Within HSE06, Pt2Ni2Cu2Al9 [P-3m1] is found to have a near-Fermi-level density of states (DOS, window half-width ≈ 0.4 eV) of 0.172 states/eV per atom.
Within rVV10, P substituting for Se (next to 3 Mo) in NbMoS3Se [Cm] (1 in 6) is found to have a near-Fermi-level density of states (DOS, window half-width ≈ 0.4 eV) of 0.474 states/eV per atom, a spin polarisation near the Fermi level of 1.19 % and a largest local magnetic moment (spin contribution) of 0.145 μB.
Within r²SCAN-L, CaRuIrSi$_2$ [#119] is found to have a near-Fermi-level density of states (DOS, window half-width ≈ 0.4 eV) of 0.410 states/eV per atom.
Pt substituting for Fe in Ti$_3$MnFe$_2$ [#123] (25% Pt substitution) was studied in PBEsol, where its near-Fermi-level density of states (DOS, window half-width ≈ 0.4 eV) equals 0.570 states/eV per atom, its total magnetization of the cell equals 0.000 μB and its largest local magnetic moment (spin contribution) equals 0.000 μB.
Within HSE06, a neutral B-on-C antisite defect in LaB$_2$C [#166] (calculated in a cell of 48 atoms) is found to have a near-Fermi-level density of states (DOS, window half-width ≈ 0.4 eV) of 0.226 states/eV per atom.
Within r2SCAN, Pb substituting for Al in ordered Hf$_{0.5}$Ti$_{0.5}$Al$_2$ [#216] (substituted fraction x = 1/32) is found to have a near-Fermi-level density of states (DOS, window half-width ≈ 0.4 eV) of 0.424 states/eV per atom.
VNi$_2$Si$_3$ [#115] was studied in PBEsol, where its near-Fermi-level density of states (DOS, window half-width ≈ 0.4 eV) equals 0.655 states/eV per atom.
Ti$_2$MnPt$_2$PdAl$_2$ [#115] was studied in GAM, where its near-Fermi-level density of states (DOS, window half-width ≈ 0.4 eV) equals 0.579 states/eV per atom.
Within HSE06, PtPd$_4$InGe [#123] is found to have a near-Fermi-level density of states (DOS, window half-width ≈ 0.4 eV) of 0.275 states/eV per atom.
Within HISS, V$_6$IrGa [#200] is found to have a near-Fermi-level density of states (DOS, window half-width ≈ 0.4 eV) of 0.597 states/eV per atom.
A neutral P-on-V antisite in ZnPVO5 [C2/c] (32-atom cell) was studied in PBEsol, where its near-Fermi-level density of states (DOS, window half-width ≈ 0.4 eV) equals 0.199 states/eV per atom, its spin polarisation near the Fermi level equals 99.95 %, its total magnetization of the cell equals 6 μB and its largest local magnetic moment (spin contribution) equals 1.625 μB.
Within WC, Ru$_7$Ni$_3$ [#187] is found to have a near-Fermi-level density of states (DOS, window half-width ≈ 0.4 eV) of 1.138 states/eV per atom, a spin polarisation near the Fermi level of -17.36 % and a largest local magnetic moment (spin contribution) of 0.537 μB.